Simulation summary

Crystal, Symmetry, Case, Method, Remark, Result
RhNiCu3Al5, P4mm, -, HSE06, -, density of states within about 0.2 eV of the Fermi level 0.237 states/eV per atom
Sn4Ta4TeSe3, I4mm, -1% biaxial strain in the (001) plane, HSE06+D3(BJ), -, calculated band gap 0.0 eV
TiCr5Ga2, P-4m2, -1.5% uniaxial strain along [100], PBEsol, -, volume 12 Å³ per atom
Al2GaB2Sb5, No. 160, at 2 GPa, PBEsol, -, volume 24 Å³ per atom
Cu3Pt2Co2, No. 107, -, SOGGA, -, density of states within about 0.2 eV of the Fermi level 0.892 states/eV per atom; spin polarisation near the Fermi level -60.08 %; largest spin moment on one atom 1.921 μB
Sn4GeS4Se6, No. 156, -, OFR2, doubtful: it includes the strain energy of another functional's geometry, energy of formation -0.4 eV per atom
SnPdCuAg, No. 47, -, PET-OMat-S (machine-learned potential), without LO-TO splitting, top optical phonon 172 cm⁻¹
C5FeS5, No. 15, at 2 GPa, HSE12, -, calculated smallest direct gap 2.902 eV; hole mass (harmonic mean over directions) 1.314 m_e